DFT results

| Compound | Space group | Case | Method | Result |
|---|---|---|---|---|
| AlS2Tl | C2/c, No. 15 | - | r²SCAN+rVV10 | formation energy -1.05 eV atom⁻¹ |
| O3PtSr | Pnma, No. 62 | - | r²SCAN, with faces that a learned potential relaxed and DFT didn't | E_f (5 nm NP, from slabs relaxed by MLIP, not DFT) -1.590 eV atom⁻¹ |
| Hf3MoN6Sc2 | C2/m, No. 12 | - | r2SCAN meta-GGA | mass density 9.91 g/cm^3; energy above the convex hull of competing phases 13 meV per atom; cohesive energy 6.95 eV atom⁻¹; Fermi-level density of states 0.03 per eV per atom |
| PaTaC2 | Pnma | (011) surface | r2SCAN meta-GGA | electron work function 2.56 eV |